Calculated properties

one-shot HSE06 on r2SCAN+rVV10 orbitals and geometries run on M-phase (P21/c) Hf0.5Zr0.5O2 (001) film with 4 layers of metal ions and vacuum on both sides, 2 H2O adsorbed on each side of the slab per 27 Å² cell, alternating Hf and Zr cation planes (remark: not checked against measurements; sensitive to the arrangement of H; the k-mesh can miss a band edge) finished: ionisation energy (face with the higher vacuum level) = 7.30 eV, ionisation energy (face with the lower vacuum level) = 7.12 eV, electron affinity (face with the higher vacuum level) = 1.63 eV, electron affinity (face with the lower vacuum level) = 1.45 eV, theoretical band gap (counting any surface states) = 5.67 eV
one-shot HSE06 on r2SCAN+rVV10 orbitals and geometries run on antipolar o-HfO2 (210) film (Pbca, freestanding, 8 cation layers thick), bare slab, Miller indices for a 10.0 × 5.2 × 5.0 Å cell (remark: not checked against measurements; the k-mesh can miss a band edge) finished: ionisation energy (mean of both faces) = 6.67 eV, electron affinity (mean of both faces) = 1.42 eV, theoretical band gap (counting any surface states) = 5.25 eV